Calculated properties

## S3Th2(3 0 1) in Pnma
DFT-r2SCAN results
electron work function: 3.40 eV

## Bi17NbO36Y6 in P1
DFT-r2SCAN results
mass density: 7.78 g/cm³
energy above the lowest-energy combination of other phases: 101 meV/atom
cohesive energy: 4.81 eV per atom